First-principles data

K$_2$O$_3$SbTl (space group R3)
functional: HSE
calculated smallest direct band-gap energy E$_g$,dir: 2.52 eV

thallium(I) hexafluorosilicate (Tl$_2$SiF$_6$) (space group Fm$\bar{3}$m)
functional: HSE
calculated band gap: 6.12 eV

CdPtZr$_6$ (space group Pm$\bar{3}$)
functional: r²SCAN
volume per atom: 21.1 Å³ per atom

FNaO$_4$SSn (space group P$\bar{1}$)
functional: r2SCAN+rVV10
formation energy per atom: -1.92 eV per atom

AlH$_6$NaOs (space group P312)
functional: HSE
calculated band gap: 3.51 eV

LiRaF3 (space group P63/mmc)
functional: r2SCAN+rVV10
net spin moment: 0.00 Bohr magnetons per atom

Ca$_3$F$_6$Li (space group R$\bar{3}$m)
functional: rev-vdW-DF2
formation energy per atom: -3.62 eV per atom

TcTi$_2$W$_3$ (space group P4/mmm)
functional: GGA-PBEsol
volume per atom: 15.2 Å³ per atom

AgBaCoF$_6$ (space group I$\bar{4}$)
functional: r2SCAN+U
formation energy per atom: -2.64 eV per atom

GaHfN$_2$Ta$_2$ (space group P6$_3$/mmc)
functional: r²SCAN
volume per atom: 13.1 Å³ per atom

CuSiY (space group P6$_3$/mmc)
functional: r2SCAN, for the best-conducting or the mean polarisation
remark: above a zero of ε1 at 0.60 eV that is too damped to count
energy of the first plasmon for the polarisation of highest conductivity or averaged over polarisations: 15.03 eV

K3Ag3As2 (space group R-3m), temperature: 600, bands: hse06, doping: 20
functional: Boltzmann transport at a constant relaxation time (r2SCAN's bands fitted to HSE06's, with spin-orbit coupling)
constant-relaxation-time thermoelectric power for 10²⁰ holes/cm³ at 600 K: 247 uV/K
inertial (conductivity) effective mass at 600 K with 10²⁰ holes/cm³: 1.21 m_0
Fermi surface complexity factor at 600 K for a hole concentration of 10²⁰ cm⁻³: 1.4
maximum p-type power factor at 600 K (τ = 10 fs): 34.1 μW/(cm K²)
best-axis power factor S²σ at optimal hole doping at 600 K for a relaxation time of 10 fs: 58.3 μW/(cm K²)
ratio of the maximum p-type power factor along the best axis to the worst-axis power factor at the same carrier concentration and 600 K: 2.4

Cu$_3$I$_7$Se$_2$Sn$_4$ (space group P3m1)
functional: a learned potential, harmonic, on a structure that the potential relaxed and DFT didn't
minimum optical mode frequency at Γ from a machine-learning force field (MLFF, imaginary modes negative): -13 cm^-1
ω$_{max}$(Γ) (MLIP, no LO-TO splitting): 173 cm^-1
minimum phonon frequency over cell-doubling q-points with a machine-learned interatomic potential (negative values denote imaginary frequencies): -13 cm^-1
most negative phonon frequency (MLIP, 0 if no imaginary modes): -13 cm^-1
maximum phonon frequency (machine-learning potential): 185 cm^-1

CaN$_2$Nb (space group R$\bar{3}$m)
functional: PET-OMAD, Reuss's bound at 300 K (on a structure that the potential relaxed and DFT didn't)
Reuss bulk modulus at 300 K from a machine-learning interatomic potential: 185 GPa

Cs$_3$SbSe$_3$ (space group P2$_1$3)
functional: r2SCAN+rVV10
formation energy per atom: -1.16 eV per atom

SrPb2O3 (space group P213)
functional: r²SCAN
net spin moment: 0.00 Bohr magnetons per atom